## monoclinic titanium molybdenum nickel silicide (TiMoNi2Si4) (space group P2/m, No. 10)
DFT-PBE results
mean distance from the Mo site to its 10 nearest neighbours: 2.656 Å